1. Sc2Ni3Si (P63/mmc), neutral Ni vacancy (V(Ni)), relative to the pure elements, supercell of 36 atoms: hybrid DFT (HSE06) (remark: doubtful: it includes the strain energy of another functional's geometry) formation energy 2.5 eV
2. Ga2Se2Te (I41md), Pt substituting for Ga, 1 in 16: DD-PBE0 calculated widest gap near the Fermi level 1.300 eV, calculated gap between filled and empty levels 1.300 eV, net spin moment of the cell 1 μB, largest spin moment on one atom 0.346 μB
3. La5Pt2Sn (Fmmm): DFT (r2SCAN) density of states within about 0.4 eV of the Fermi level 0.945 states/eV per atom
4. Nb4Co3Rh (Fmm2): PBEsol+DMFT largest lasting moment of a d shell in the paramagnet 0.269 μB, largest instantaneous moment of a d shell 1.746 μB, mass enhancement of the quasiparticles 1.323
5. CaPdCd (Pnma): HSEsol calculated band gap 0.0 eV
6. Sr8Ag(100) (I4/mmm), 6.8 Å thick: DFT (r2SCAN) work function 2.7 eV
7. Sc3VRu4(110) (P4/mmm), 10.9 Å thick: hybrid DFT (HSE06) density of states within about 0.2 eV of the Fermi level 0.362 states/eV per atom
8. CaIrGa4(001) (Pmma), 13.8 Å thick: DFT (PBEsol) density of states within about 0.2 eV of the Fermi level 0.399 states/eV per atom
9. Sc3RuRh2Ga3(10-10) (P-62m), 6.3 Å thick: BEEF-vdW calculated band gap 0.0 eV
10. CoPt4Ni4 (I4/mmm), (100) surface, 11.9 Å film: HISS work function 4.5 eV
11. tribarium silicate (P-43m): PBEsol+D4 (remark: doubtful) hole mass (harmonic mean over directions) 0.961 m_e
12. Sc10TaGe5 (Amm2), far pair: mBEEF (remark: doubtful: it includes the strain energy of another functional's geometry) interaction energy of the pair (negative for attraction) 0.271 eV
13. HfSTe (P3m1), sheet, 3 layers: r2SCAN+D3(BJ) ionization energy 4.8 eV
14. Y2SnN (R-3m), neutral Sn vacancy (V(Sn)), relative to the pure elements, supercell of 28 atoms: hybrid DFT (HSE06) (remark: doubtful: it includes the strain energy of another functional's geometry) formation energy 2.3 eV
15. AuSnSbTe3(010) (P21/m), 8.6 Å thick: hybrid DFT (HSE06) calculated smallest direct gap 1.084 eV
16. Ti2VCN2 (I4mm), neutral N vacancy (Vac(N)) (next to 5 Ti and 1 V), relative to the pure elements, supercell of 30 atoms: vdW-DF2 formation energy 2.3 eV
17. ScPdCuSn (F-43m), substitutional Si impurity at the Sn site (Si(Sn)), 1 in every 8 substituted: DFT (r2SCAN) density of states within about 0.4 eV of the Fermi level 0.332 states/eV per atom
18. Sc4SbS3 (P63/mmc), neutral antisite Sc on the Sb sublattice (Sc(Sb)), relative to the pure elements, supercell of 48 atoms: DFT (r2SCAN) (remark: doubtful) formation energy 3.2 eV
19. K2SnHfSe4 (P2/m), substitutional Ga impurity at the Sn site (Ga(Sn)), 1 in every 4 substituted: vdW-DF-cx calculated gap between filled and empty levels 0.000 eV
20. beta-CaB2H8 (P42/m): HSE12 calculated widest gap near the Fermi level 6.935 eV, calculated gap between filled and empty levels 6.935 eV
21. TaNbW2C3 (R3m): rev-vdW-DF2 density of states within about 0.4 eV of the Fermi level 0.446 states/eV per atom
22. HfNbTe4 (P-3m1), substitutional Bi impurity at the Nb site (Bi(Nb)), 1 in every 4 substituted: r2SCAN+D3(BJ) density of states within about 0.4 eV of the Fermi level 0.395 states/eV per atom
23. CrRh (P4/mmm), substitutional Co impurity at the Rh site (Co(Rh)), 1 in every 16 substituted: DFT (PBEsol) density of states within about 0.4 eV of the Fermi level 1.082 states/eV per atom
24. Zr2NbAg, film with its surfaces parallel to the (110) planes, roughly 7 Å in thickness, outermost Ag sites occupied by Cd: HSE12s work function 4.3 eV
25. YVGe (P4/nmm): HSEsol calculated band gap 0.0 eV
26. ZrS2Br2 (C2/m), two-dimensional crystal, 3-layer: r2SCAN+D3(BJ)-ATM electron affinity 4.6 eV
27. Sc4FeCo3 (I4/mmm): hybrid DFT (HSE06) density of states within about 0.2 eV of the Fermi level 0.277 states/eV per atom
28. KVSe2(11-20) (P63/mmc), 3.5 Å thick: DFT (PBEsol) largest spin moment on one atom 1.745 μB
29. BeZn6S4Te3 (Cm), neutral Zn vacancy (V(Zn)) (site 2 of 6), relative to the pure elements, supercell of 28 atoms: SCAN+rVV10 (remark: doubtful: it includes the strain energy of another functional's geometry) formation energy 2.5 eV
30. In2Ga3N5 (I-4m2), O substituting for N (site 2 of 3), 1 in 25: MACE-MPA-0 (machine-learned potential) substitution energy -2.6 eV
31. tetragonal zircon bismuth vanadate, substitutional P impurity at the O site (P(O)), 1 in every 24 substituted: r2SCAN+D3(BJ)-ATM net spin moment of the cell 1 μB, largest spin moment on one atom 0.425 μB
32. RuIr5(110) (P4/mmm), 5.7 Å thick: DFT (r2SCAN) mean distance to the nearest neighbour 2.634 Å, distance between the film's outermost nuclei 3.671 Å, shortest distance between two atoms 2.595 Å